Simulation summary

Cu₂GeSTeSe [#4], at the lattice parameters of Cu₂SnSTeSe by DFT (PBEsol) (remark: doubtful: the gap is so narrow that the bands may be crossed or inverted) → calculated energy gap 0.02 eV
CuPd₂ [#194] by LDA+SOC → calculated energy gap 0.00 eV
SnAuSb [#31] by HSE12s → calculated energy gap 0.00 eV
Zn₂HgCdS₄ [#111], shear strain of +5.4% between the [110] and [001] directions by Hartree-Fock+SOC → calculated energy gap 8.02 eV
SrPbF6 [P312] by rev-vdW-DF2 → calculated energy gap 3.47 eV
Nb₃S₂ [#139] by PBEsol+DMFT → calculated energy gap 0.00 eV
AgMgKTe₂ [#119] by TASK → calculated energy gap 3.09 eV
InCd₂AgS₄ [#121] by HSE12s → calculated energy gap 1.88 eV
Au₃N [#221] by HSE06 hybrid DFT → calculated energy gap 1.24 eV
Ti₄CN [#119] by HISS → calculated energy gap 0.00 eV
RbCsSe [#131] by WC → calculated energy gap 1.71 eV
WNb₃B₄ [#8] by HISS → calculated energy gap 0.00 eV